Simulation summary

Compound; Symmetry; experiment; Functional; Formation energy per atom [eV per atom]
La3B2; C2/m, No. 12; -; r2SCAN meta-GGA; -0.29
In4BiAs3; I-42m, No. 121; -; r2SCAN+rVV10; -0.26
ScMg3Pd4BiTe3; P-43m, No. 215; -; r2SCAN+rVV10; -0.77
GaSnNO4; Pmn21; -; r2SCAN+rVV10; -1.59
Cs2CoBr4; Pnma, No. 62; -; r2SCAN+rVV10; -1.50
Cr4Si3; P2; -; r2SCAN meta-GGA; -0.18
V3Tc3MnRu; P4mm; -; r2SCAN+rVV10; -0.35
Al3O4; C2/m, No. 12; -; r2SCAN meta-GGA; -3.10
NaMn3CrTe5; Ama2, No. 40; -; r2SCAN meta-GGA; -0.59
copper(II) oxide; Cc, No. 9; CuO (monoclinic, C2/c): formation enthalpy -155.2 kJ/mol (298 K); r2SCAN+U; -0.72
Rh2WO6; P42/mnm, No. 136; -; r2SCAN+U; -1.53
NiZr2O5; Cmcm, No. 63; -; r2SCAN+U; -3.07
Mg2SnPBr3; P-3m1, No. 164; -; r2SCAN+rVV10; -1.18
Ho4Ga2AlSi2; Cmcm, No. 63; -; r2SCAN meta-GGA; -0.77
Ba2Sc2Se5; Cmc21, No. 36; -; r2SCAN meta-GGA; -2.13
Al2V3O6; C2/m; -; r2SCAN+U; -2.62